Computed values

HSE06 hybrid DFT predicts that orthorhombic ScNi4Ga [Cmmm] has a DOS near EF (about ±0.4 eV) of 0.417 states/eV per atom.
r2SCAN+D3(BJ)+SOC gives a neutral tin monovacancy (V_Sn) (site 1 of 6) in monoclinic Sn3Ge4 [Cm] (42-atom cell, Ge-rich) (remark: doubtful: it includes the strain energy of another functional's geometry) an E_f of 1.17 eV.
r2SCAN+SOC gives selenium at the phosphorus position (Se_P) (3-fold site) in hexagonal Yb2Ni12P7 [P-6] (1 in 14) (remark: doubtful: the average over energy may be far from the value at the Fermi level itself, and can even change the other way) a DOS near EF (about ±0.4 eV) of 1.271 states/eV per atom.
optPBE-vdW predicts that a (110)-oriented film of WIr2Al (about 10 Å thick) has a work function φ of 4.94 eV.
HSE06 hybrid DFT predicts that monoclinic ordered Hg0.6Zn0.4S [Cm] has a cell parameter a of 13.43 Å, a unit cell dimension b of 4.026 Å, a c-axis length of 9.923 Å, a density ρ of 6.336 g/cm3, an average nearest-neighbour interatomic distance of 2.414 Å and a conventional unit cell angle β of 119.3 deg.
r2SCAN meta-GGA predicts that tantalum at the hafnium position (Ta_Hf) in monoclinic CaY2HfAs4 [P2/m] (1 in 4) has a DOS near EF (about ±0.4 eV) of 0.160 states/eV per atom.
DFT (PBEsol) predicts that tetragonal Mg4La5Al [P4/mmm] has a C33 of 49.02 GPa, a C44 of 39.99 GPa and a Poisson's ratio νH in the Hill approximation of 0.267.
BEEF-vdW gives tetragonal HfPtPd2(100) [I4/mmm] (4.0 Å film) (remark: doubtful: it includes the strain energy of another functional's geometry) an E_surf of 1.84 J m-2.
r2SCAN+rVV10 predicts that hexagonal Ni6CoPt [P-6m2] (remark: doubtful: it includes the strain energy of another functional's geometry) has a mixing enthalpy with respect to P63/mmc Ni3Pt and P63/mmc Ni3Co of 26.5 meV/atom.
r2SCAN meta-GGA gives a neutral lanthanum monovacancy (V_La) in cubic LaPd7 [Fm-3m] (32-atom cell) (remark: doubtful) a DOS near EF (about ±0.4 eV) of 1.143 states/eV per atom.
HSE06 hybrid DFT predicts that the (010) surface of In4AlAs3Sb2 [Cm] (4.4 Å film) has a CBM depth below vacuum of 3.48 eV.
DFT-LDA predicts that Rh3Ga [Pmmn] has a theoretical energy band gap of 0.00 eV.